Calculated properties

MgFeSn (space group P4/nmm), spins up-up-down-down by TM (remark: doubtful) → energy referenced to the calculation started from parallel spins 105.5 meV per Fe atom
CaFeTeO6 (space group P312), spins up-up-down by PBEsol+SOC (remark: doubtful) → energy referenced to the calculation started from parallel spins 4.311 meV per Fe atom